Simulation summary

MgZnSe2 (P3m1), (11-20) surface, 8.3 Å film
functional: r2SCAN+D4
theoretical band gap E_g: 2.98 eV

Ta4NbC5 (R-3m)
functional: DFT-PBE
density of states N(E) averaged over approximately E_F ± 0.4 eV: 0.322 states/eV per atom

Pt2Si (I4/mmm)
functional: DFT-PBEsol
lattice parameter a: 3.928 Å
c-axis lattice parameter: 5.951 Å
lab value: a = 3.93, c = 5.92 Å (ZrH2 type)

GeSi₂(11-20) slab (P-3m1, #164), 3.9 Å film, hydrogen-capped
functional: HSE06@PBE
theoretical band gap E_g: 2.78 eV

Sr₂TaTiO₆ (Fm-3m, #225)
functional: SevenNet-0 (machine-learned potential)
formation enthalpy: -3.09 eV atom⁻¹

GaInO₃(11-20) slab (R3c, #161), 5.3 Å film
functional: DFT-PBEsol
VBM depth below vacuum: 6.79 eV

Si₄GeC₂Sn (Cm, #8)
functional: GFN1-xTB (tight binding)
density of states N(E) averaged over approximately E_F ± 0.4 eV: 0.140 states/eV per atom
energy of mixing ΔE_mix (reference states: Si₄Ge₃Sn and Si₄C₃Sn, both in space group P3m1): 209.1 meV atom⁻¹

ordered Hf₀.₅Zr₀.₅N(110) slab (P4/mmm, #123), 9.0 Å film
functional: DFT-PBE
remark: doubtful: it includes the strain energy of another functional's geometry
surface energy: 1.50 J/m^2